{"formula": "tetragonal ZrCoRu2B", "sg": "P4/mmm", "xc": "r2SCAN meta-GGA", "ε2^inter(0.5 eV)": 30, "ε2^inter(0.75 eV)": 27, "ε2^inter(1 eV)": 19, "ε2^inter(1.25 eV)": 17, "ε2^inter(1.5 eV)": 17, "ε2^inter(2 eV)": 19}
{"formula": "rhombohedral graphite (C)", "sg": "R-3m", "xc": "r2SCAN+rVV10", "electronic density of states at the Fermi level N(EF) [per eV per atom]": 0.002}
{"formula": "rhombohedral RaRh4O8", "sg": "R-3m", "xc": "r2SCAN meta-GGA", "electronic density of states at the Fermi level N(EF) [per eV per atom]": 0.49}
{"formula": "lithiophilite (LiMnPO4)", "xc": "r2SCAN+U", "pressure derivative of the band gap [meV/GPa]": 6.3, "computed band gap volume deformation potential [eV]": -0.57, "computed volume deformation potential of the minimum direct band gap [eV]": -0.40, "d ln μ/d ln V of the magnetic moment μ": 0.05, "inverse volume compressibility [GPa]": 91.3}